Computed values

r2SCAN+U run on Bi2CoAlO6 (R3) finished: high-frequency dielectric constant = 6.54, min ω_opt(Γ) = 83 cm^-1, highest phonon frequency at Γ with the non-analytical term correction = 719 cm^-1
r2SCAN+rVV10 run on Eu2NiRhI (P-6m2) finished: cell volume per atom = 26 Å^3/atom